formula  symmetry  system  functional  result
gamma''-NbNi3  -  -  WC  N(E) within ~0.2 eV of EF 0.413 states/eV per atom; ⟨vF⟩ 4.060 10⁵ m/s
Ga  Cmce  uniaxial [100] strain of -1%  PBEsol  N(E) within ~0.2 eV of EF 0.205 states/eV per atom; ⟨vF⟩ 7.937 10⁵ m/s; directionally averaged bare plasma frequency 6.083 eV; direction-averaged ρλ 16.57 10⁻¹⁶ Ω m²